Computed values

* zinc-blende SiC, P_Si–Vac_C complex, 3C polytype, charge +2, C3v symmetry: HSE06 at r²SCAN's lattice mean distance from P to 3 C neighbours (for the defect's P) 1.823 Å